Simulation summary

1. wurtzite GaN, complex formed by substitutional Mn on the Ga site and substitutional Sc on the Ga site, charge -1, spin 5/2, about Cs symmetry, nucleus: Ga with 4 N at 1.91 to 1.97 Å, 3.17 Å from the atom with the most spin: DD-PBE0 on HSE06 geometries (remark: the isotropic part lacks core polarization) A$_{iso}$(⁶⁹Ga) 8.22 MHz, dipolar hyperfine coupling T(⁶⁹Ga) (A∥ = A$_{iso}$ + 2T) 0.61 MHz
2. beta-Ga$_{2}$O$_{3}$, substitutional Rh on the Ga site, charge +1, spin 1/2, on the Ga site with 6 O at a mean 2.00 Å, about Cs symmetry, nucleus: Ga with 4 O at 1.82 to 1.88 Å, 3.36 Å from the atom with the most spin, mean of 2 alike: DD-PBE0 on HSE06 geometries (remark: the isotropic part lacks core polarization) A$_{iso}$(⁶⁹Ga) -17.7 MHz, dipolar hyperfine coupling T(⁶⁹Ga) (A∥ = A$_{iso}$ + 2T) -0.43 MHz
3. zinc-blende GaAs (space group F$\bar{4}$3m), complex formed by a Ga antisite on the As site and substitutional Te on the As site, charge 0, spin 1/2, about Cs symmetry, nucleus: Ga with 4 As at 2.46 Å, 6.18 Å from the atom with the most spin: PBEsol on HSE06 geometries (remark: the isotropic part lacks core polarization) A$_{iso}$(⁶⁹Ga) 40.5 MHz, dipolar hyperfine coupling T(⁶⁹Ga) (A∥ = A$_{iso}$ + 2T) 6.78 MHz
4. zinc-blende GaP (space group F-43m), O on P's site next to Te on P's site, charge +1, spin 1/2, about C1 symmetry, nucleus: Ga with 4 P at 2.36 Å, 3.87 Å from the atom with the most spin, the higher in isotropic coupling's size of 2 such: DD-PBE0 on HSE06 geometries (remark: this charge is never the stable one; the isotropic part lacks core polarization) A$_{iso}$(⁶⁹Ga) 108 MHz, dipolar hyperfine coupling T(⁶⁹Ga) (A∥ = A$_{iso}$ + 2T) 4.81 MHz
5. wurtzite AlN, complex formed by substitutional Ga on the Al site and substitutional Li on the Al site, charge 0, spin 1, about Cs symmetry, nucleus: Ga with 4 N at 1.92 to 1.95 Å, part of the defect, 3.17 Å from the atom with the most spin: HSE06 hybrid DFT (remark: the isotropic part lacks core polarization) A$_{iso}$(⁶⁹Ga) -47.6 MHz, dipolar hyperfine coupling T(⁶⁹Ga) (A∥ = A$_{iso}$ + 2T) -0.73 MHz